First-principles data

Sr3SiO (Imma) was studied in MS1, where its mean electron effective mass equals 0.17 electron masses.

Within MACE-MPA-0 (machine-learned potential), rhombohedral Sc₄PtNi₃ (R3̄m) is found to have a bulk modulus of 115 GPa.

Within HSE06, the (001) surface of BaNiGa2 (Cmcm) (10.6 Å film) is found to have a work function of 3.18 eV.

The Vac_Ge× defect in tetragonal Mg₂AgGeTe₄ (I4̄2m) (32 atoms per supercell) was studied in r2SCAN, where its density of states within about 0.4 eV of the Fermi level equals 0.131 states/eV per atom.

The Vac_Rh× defect (site 1 of 4) in tetragonal Ti₂Rh₉Cu (P4/mmm) (48 atoms per supercell) was studied in PBEsol, where its density of states within about 0.4 eV of the Fermi level equals 0.973 states/eV per atom.

The (110) facet of tetragonal MgYAu₂ (P4/mmm) (9.6 Å thick film) was studied in LDA (remark: doubtful: it includes the strain energy of another functional's geometry), where its surface energy equals 1.05 J/m².

Within HISS, the (110) surface of La2OSe2 (Cmc21) (16.1 Å film) is found to have an electron affinity of 3.19 eV.

Within r2SCAN, Pd substituting for Zn in ZnV2O4 (I41/amd) (1 in 4) (remark: not the ground state) is found to have a lattice constant a of 5.960 Å, a lattice constant c of 8.418 Å, a mean distance from the doped site to its 4 nearest neighbours of 2.138 Å and a change in volume per atom of 1.770 %.